1. the reaction CH2CCH2* → CH2CCH* + H* on Al-terminated NiAl(100): harmonic transition-state theory on rev-vdW-DF2 (remark: this method missed its lab check on barriers) log10 k<sub>f</sub>(200 °C) in s⁻¹ 3.6, log10 k<sub>f</sub>(300 °C) in s⁻¹ 5.3, log10 k<sub>f</sub>(400 °C) in s⁻¹ 6.5, log10 of the site-normalized backward rate constant in s⁻¹ at unit coverages, 300 °C 2.7, log10 of the reaction probability per incident gas molecule at 300 °C 0.0
2. MoCl<sub>5</sub>* → MoCl<sub>4</sub>* + Cl* on Mo(321) precovered with 7.2 CO/nm², surface cell area 1.11 nm²: harmonic transition-state theory on rev-vdW-DF2 (remark: this method missed its lab check on clean surfaces' barriers; the layer rearranges into a higher form than its reference, and a lower one may exist; it may split as it lands; may be too fast, as any rise to the separated fragments isn't counted) log10 k<sub>f</sub>(200 °C) in s⁻¹ 10.9, log10 k<sub>f</sub>(300 °C) in s⁻¹ 11.2, log10 k<sub>f</sub>(400 °C) in s⁻¹ 11.5
3. reaction Ru(chd)(CO)3* → Ru(CO)3* + chd* on Ru(10-15) precovered with 11.8 H per nm², 1.69 nm² cell, chd: 1,3-cyclohexadiene: harmonic transition-state theory on RPBE//rev-vdW-DF2 (remark: an adsorbed state may be short-lived; DFT didn't follow the whole path; may be too fast, as any rise to the separated fragments isn't counted; the reactant is unbound in this method, so this means little) log10 k<sub>f</sub>(200 °C) in s⁻¹ 5.3, log10 k<sub>f</sub>(300 °C) in s⁻¹ 7.1, log10 k<sub>f</sub>(400 °C) in s⁻¹ 8.3
4. the reaction NH* → H* + N* on Al/Ru-terminated RuAl(110): harmonic transition-state theory on optB88-vdW//rev-vdW-DF2 (remark: the same calculation in rev-vdW-DF2 missed its lab check on barriers) log10 k<sub>f</sub>(200 °C) in s⁻¹ 1.2, log10 k<sub>f</sub>(300 °C) in s⁻¹ 3.4, log10 k<sub>f</sub>(400 °C) in s⁻¹ 4.9, log10 of the site-normalized backward rate constant in s⁻¹ at unit coverages, 300 °C 1.4
5. COH* → CO* + H* on Al/Cu-terminated θ-CuAl<sub>2</sub>(101): harmonic transition-state theory on optB88-vdW//rev-vdW-DF2 (remark: the same calculation in rev-vdW-DF2 missed its lab check on barriers) log10 k<sub>f</sub>(200 °C) in s⁻¹ 9.2, log10 k<sub>f</sub>(300 °C) in s⁻¹ 9.9, log10 k<sub>f</sub>(400 °C) in s⁻¹ 10.4, log10 of the site-normalized backward rate constant in s⁻¹ at unit coverages, 300 °C 2.5
6. AlH<sub>3</sub>(N(CH<sub>3</sub>)<sub>3</sub>)* → AlH<sub>3</sub>* + N(CH<sub>3</sub>)<sub>3</sub>* on Rh(111) precovered with 11.9 Al per nm², surface cell area 1.01 nm²: harmonic transition-state theory on r²SCAN+rVV10//rev-vdW-DF2 (remark: the same calculation in rev-vdW-DF2 missed its lab check on clean surfaces' barriers; the barrier may be too high, as the path starts above the reactants' lowest state; the saddle has no imaginary mode on a rigid slab; the surface itself rearranges; the layer rearranges into a higher form than its reference, and a lower one may exist; the search may have missed a lower arrangement of the layer; the saddle is mainly another motion than the bond's breaking; the slab's lower magnetic state isn't used; may be too fast, as any rise to the separated fragments isn't counted; further bonds break past the saddle) log10 k<sub>f</sub>(200 °C) in s⁻¹ 9.0, log10 k<sub>f</sub>(300 °C) in s⁻¹ 9.5, log10 k<sub>f</sub>(400 °C) in s⁻¹ 9.9, log10 of the reaction probability per incident gas molecule at 300 °C 0.0
7. reaction Co(acac)2* → Co(acac)* + acac* on Co/Si-terminated CoSi2(110), acac: acetylacetonate: harmonic transition-state theory on r²SCAN+rVV10//rev-vdW-DF2 (remark: the same calculation in rev-vdW-DF2 missed its lab check on barriers; may be bound too weakly, as this method favours another spin) log10 k<sub>f</sub>(200 °C) in s⁻¹ 8.1, log10 k<sub>f</sub>(300 °C) in s⁻¹ 9.1, log10 k<sub>f</sub>(400 °C) in s⁻¹ 9.7, log10 of the site-normalized backward rate constant in s⁻¹ at unit coverages, 300 °C -3.3, log10 of the reaction probability per incident gas molecule at 300 °C 0.0
8. the reaction HCOOH* → HCO* + OH* on Ir(111) precovered with 2.9 CH2CHCH2 per nm², 1.03 nm² cell: harmonic transition-state theory on rev-vdW-DF2 (remark: this method missed its lab check on clean surfaces' barriers) log10 k<sub>f</sub>(200 °C) in s⁻¹ 8.2, log10 k<sub>f</sub>(300 °C) in s⁻¹ 8.8, log10 k<sub>f</sub>(400 °C) in s⁻¹ 9.2, log10 of the site-normalized backward rate constant in s⁻¹ at unit coverages, 300 °C 9.0
9. reaction Hf(cyclo[CCHCHCHCH])Cp(NH)Cl* → HfCp(NH)Cl* + cyclo[CCHCHCHCH]* on Hf/N-terminated HfN(100): harmonic transition-state theory on optB88-vdW//rev-vdW-DF2 (remark: the same calculation in rev-vdW-DF2 missed its lab check on barriers; DFT didn't follow the whole path) log10 k<sub>f</sub>(200 °C) in s⁻¹ 2.3, log10 k<sub>f</sub>(300 °C) in s⁻¹ 4.0, log10 k<sub>f</sub>(400 °C) in s⁻¹ 5.2, log10 of the site-normalized backward rate constant in s⁻¹ at unit coverages, 300 °C 6.3
10. reaction Al(N(CH3)2)2* → Al(N(CH3)2)* + N(CH3)2* on Al/Cu-terminated η2-CuAl(001) (axes b < c < a): harmonic transition-state theory on optB88-vdW//rev-vdW-DF2 (remark: the same calculation in rev-vdW-DF2 missed its lab check on barriers; the barrier may be too low, as DFT didn't follow the whole path) log10 k<sub>f</sub>(200 °C) in s⁻¹ 0.9, log10 k<sub>f</sub>(300 °C) in s⁻¹ 3.1, log10 k<sub>f</sub>(400 °C) in s⁻¹ 4.7, log10 of the site-normalized backward rate constant in s⁻¹ at unit coverages, 300 °C 6.0
11. reaction Mo((CH3)3CN)2(N(CH3)2)2* → Mo((CH3)3CN)(N(CH3)2)2* + (CH3)3CN* on Si-terminated tetragonal MoSi2(112) precovered with 4.8 CH3 per nm², surface cell area 1.65 nm²: harmonic transition-state theory on rev-vdW-DF2 (remark: this method missed its lab check on clean surfaces' barriers; the surface itself rearranges; the layer rearranges into a higher form than its reference, and a lower one may exist; getting through the layer probably has a higher barrier; no saddle, and the path may rise further; may be too fast, as any rise to the separated fragments isn't counted) log10 k<sub>f</sub>(200 °C) in s⁻¹ -31.8, log10 k<sub>f</sub>(300 °C) in s⁻¹ -25.3, log10 k<sub>f</sub>(400 °C) in s⁻¹ -20.7, log10 of the reactive sticking probability at 300 °C, assuming no blocking by the layer -39.5
12. the reaction Si3H8* → SiH3SiHSiH3* + H* on Si-terminated C54-TiSi2(111) precovered with 15.4 F per nm², 1.36 nm² cell: harmonic transition-state theory on rev-vdW-DF2 (remark: this method missed its lab check on clean surfaces' barriers; the surface itself rearranges; the layer rearranges into a lower form than its reference; an adsorbed state may be short-lived; it may split as it lands; the layer has a lower arrangement that the search missed; counts from the reactant's rearranged layer; the top may be too high, as its layer is in a higher form than the reactant's; may include a further rebuilding of the surface) log10 k<sub>f</sub>(200 °C) in s⁻¹ -13.7, log10 k<sub>f</sub>(300 °C) in s⁻¹ -9.2, log10 k<sub>f</sub>(400 °C) in s⁻¹ -6.0